With rev-vdW-DF2, we obtain for B1 tantalum monocarbide (remark: without LO-TO splitting) a highest Γ-point phonon frequency of 550 cm⁻¹. Calculations on rhombohedral HfN$_5$Nb$_2$Zr$_2$ (R3m) with PET-MAD-S 1.6 (machine-learned potential) (remark: without LO-TO splitting) yield a highest Γ-point phonon frequency of 531 cm⁻¹. Calculations on tetragonal H$_4$PbSr (P4/nmm) with vdW-DF-C09 (remark: without LO-TO splitting) yield a highest Γ-point phonon frequency of 1201 cm⁻¹. With PBE, we obtain for tetragonal Al$_4$Sr (I4/mmm) (ε_[001] = -1.5%, uniaxial) (remark: without LO-TO splitting) a highest Γ-point phonon frequency of 374 cm⁻¹.